Computed values

We ran rev-vdW-DF2 on the transition state for diffusion of C into the stepped Ir(211) surface (1.4 C atoms/nm², between its most stable site on the surface and that up to 2.15 Å deep) and found that its maximum displacement of the host atoms is 0.95 Å and its host strain energy E_strain is 1.82 eV. We ran rev-vdW-DF2 on the P adatom on Rh(110) (1.6 P atoms/nm², most stable site) and found that its maximum displacement of the host atoms is 0.13 Å and its host strain energy E_strain is 0.17 eV.